DFT results

At the LAK ΔSCF on r2SCAN geometries level, an O atom (of a hydroxyl; neighbours In at 2.14 Å (which has 6 O), In at 2.17 Å (5 O); H at 0.967 Å; 0.97 Å from the defect) at interstitial H (charge +1; as a hydroxyl; nearest metals In at 2.6 Å, In at 2.7 Å, Ga at 3.0 Å, Ga at 3.1 Å and Zn at 3.1 Å) in low-density amorphous InGaZnO4 (5.24 g/cm³) (remark: a learned potential made the glass; without the cell's charged background, about 0.2 eV higher per unit of positive charge) shows an O 1s core-level binding energy shift relative to the O average in the defect-free film of 1.31 eV.